{"formula": "BaHgGeSe4", "sg": "Ama2", "xc": "r2SCAN+rVV10 and r2SCAN", "strongest infrared line [cm-1]": 295, "strongest infrared line's intensity [km/mol]": 127, "total infrared intensity [km/mol]": 1172, "highest polar longitudinal frequency [cm-1]": 306}
{"formula": "CuAu-I ordered InGaAs2", "sg": "P-4m2", "xc": "r2SCAN+rVV10 and r2SCAN", "strongest infrared line [cm-1]": 243, "strongest infrared line's intensity [km/mol]": 437, "total infrared intensity [km/mol]": 832, "highest polar longitudinal frequency [cm-1]": 265, "experimental value": "Ga0.5In0.5As (alloy, F-43m): zone-centre LO phonon 33.8 meV (film, 300 K, GaAs-like mode, infrared reflection)"}
{"formula": "Ni(N2H4)3(NO3)2", "sg": "P-3c1, no. 165", "xc": "r2SCAN+rVV10 and HSE06", "strongest infrared line [cm-1]": 1370, "strongest infrared line's intensity [km/mol]": 2172, "total infrared intensity [km/mol]": 9419, "highest polar longitudinal frequency [cm-1]": 3452}
{"formula": "SrNi2V2O8", "sg": "I4_1cd, no. 110", "xc": "r2SCAN+U and HSE06", "strongest infrared line [cm-1]": 771, "strongest infrared line's intensity [km/mol]": 3847, "total infrared intensity [km/mol]": 9749, "highest polar longitudinal frequency [cm-1]": 925}
{"formula": "NaNbO2F2", "sg": "P21/c", "xc": "r²SCAN", "strongest infrared line [cm-1]": 641, "strongest infrared line's intensity [km/mol]": 1737, "total infrared intensity [km/mol]": 5754, "highest polar longitudinal frequency [cm-1]": 933}
{"formula": "AgCrSnS4", "sg": "Imma, no. 74", "xc": "r2SCAN and PBEsol+U", "strongest infrared line [cm-1]": 289, "strongest infrared line's intensity [km/mol]": 330, "total infrared intensity [km/mol]": 1877, "highest polar longitudinal frequency [cm-1]": 366}
{"formula": "Ca2Ge7O16", "sg": "P-4b2, no. 117", "xc": "r²SCAN", "strongest infrared line [cm-1]": 719, "strongest infrared line's intensity [km/mol]": 2516, "total infrared intensity [km/mol]": 16707, "highest polar longitudinal frequency [cm-1]": 883}
{"formula": "FeZr3F15", "sg": "R-3c", "xc": "r2SCAN+U and HSE06", "strongest infrared line [cm-1]": 471, "strongest infrared line's intensity [km/mol]": 2507, "total infrared intensity [km/mol]": 9628, "highest polar longitudinal frequency [cm-1]": 662}
{"formula": "Zn2MnTaO6", "sg": "P1, no. 1", "xc": "r2SCAN+U and HSE06", "strongest infrared line [cm-1]": 436, "strongest infrared line's intensity [km/mol]": 999, "total infrared intensity [km/mol]": 10890, "highest polar longitudinal frequency [cm-1]": 800}
{"formula": "lithium orthogermanate", "sg": "Cmcm, no. 63", "xc": "r²SCAN", "strongest infrared line [cm-1]": 432, "strongest infrared line's intensity [km/mol]": 680, "total infrared intensity [km/mol]": 4356, "highest polar longitudinal frequency [cm-1]": 843}
{"formula": "NaAgO", "sg": "I4/mmm, no. 139", "xc": "r²SCAN", "strongest infrared line [cm-1]": 496, "strongest infrared line's intensity [km/mol]": 483, "total infrared intensity [km/mol]": 745, "highest polar longitudinal frequency [cm-1]": 551}
{"formula": "LiSO3F", "sg": "C2/m", "xc": "r2SCAN+rVV10 and r2SCAN", "strongest infrared line [cm-1]": 1256, "strongest infrared line's intensity [km/mol]": 643, "total infrared intensity [km/mol]": 2634, "highest polar longitudinal frequency [cm-1]": 1413}
{"formula": "CsHSO4", "sg": "P21/c", "xc": "r²SCAN", "strongest infrared line [cm-1]": 2884, "strongest infrared line's intensity [km/mol]": 2580, "total infrared intensity [km/mol]": 6276, "highest polar longitudinal frequency [cm-1]": 2969}
{"formula": "WMo2Te6", "sg": "P-6m2", "xc": "r2SCAN+rVV10 and r2SCAN", "strongest infrared line [cm-1]": 238, "strongest infrared line's intensity [km/mol]": 545, "total infrared intensity [km/mol]": 702, "highest polar longitudinal frequency [cm-1]": 293}
{"formula": "V3WSe8", "sg": "Cm, no. 8", "xc": "r2SCAN+U+rVV10 and PBEsol+U", "strongest infrared line [cm-1]": 277, "strongest infrared line's intensity [km/mol]": 17.4, "total infrared intensity [km/mol]": 69.9, "highest polar longitudinal frequency [cm-1]": 352}
{"formula": "Ca2H3Br", "sg": "P-3m1, no. 164", "xc": "r²SCAN", "strongest infrared line [cm-1]": 517, "strongest infrared line's intensity [km/mol]": 7109, "total infrared intensity [km/mol]": 11089, "highest polar longitudinal frequency [cm-1]": 1149}
{"formula": "Li2EuGeS4", "sg": "I-42m, no. 121", "xc": "r2SCAN and HSE06", "strongest infrared line [cm-1]": 381, "strongest infrared line's intensity [km/mol]": 1595, "total infrared intensity [km/mol]": 2766, "highest polar longitudinal frequency [cm-1]": 452}
{"formula": "orthorhombic GeS2", "sg": "Fdd2", "xc": "r2SCAN+rVV10 and r2SCAN", "strongest infrared line [cm-1]": 366, "strongest infrared line's intensity [km/mol]": 166, "total infrared intensity [km/mol]": 785, "highest polar longitudinal frequency [cm-1]": 442}
{"formula": "TlScS2", "sg": "P6_3/mmc, no. 194", "xc": "r²SCAN", "strongest infrared line [cm-1]": 217, "strongest infrared line's intensity [km/mol]": 1914, "total infrared intensity [km/mol]": 2751, "highest polar longitudinal frequency [cm-1]": 367}
{"formula": "Sr2In2O5", "sg": "C2/m, no. 12", "xc": "r²SCAN", "strongest infrared line [cm-1]": 261, "strongest infrared line's intensity [km/mol]": 1496, "total infrared intensity [km/mol]": 5873, "highest polar longitudinal frequency [cm-1]": 606}
{"formula": "SrGaPO", "sg": "P6_3mc, no. 186", "xc": "r²SCAN", "strongest infrared line [cm-1]": 306, "strongest infrared line's intensity [km/mol]": 1036, "total infrared intensity [km/mol]": 2309, "highest polar longitudinal frequency [cm-1]": 656}
{"formula": "monobasic lead sulfate", "sg": "C2/m, no. 12", "xc": "r²SCAN", "strongest infrared line [cm-1]": 1091, "strongest infrared line's intensity [km/mol]": 1541, "total infrared intensity [km/mol]": 6453, "highest polar longitudinal frequency [cm-1]": 1167}
{"formula": "CsPbPO4", "sg": "Pnma, no. 62", "xc": "r²SCAN", "strongest infrared line [cm-1]": 958, "strongest infrared line's intensity [km/mol]": 1215, "total infrared intensity [km/mol]": 4110, "highest polar longitudinal frequency [cm-1]": 1087}
{"formula": "Sr2MgIrO6", "sg": "I4/m, no. 87", "xc": "r2SCAN and HSE06", "strongest infrared line [cm-1]": 654, "strongest infrared line's intensity [km/mol]": 2783, "total infrared intensity [km/mol]": 9378, "highest polar longitudinal frequency [cm-1]": 764}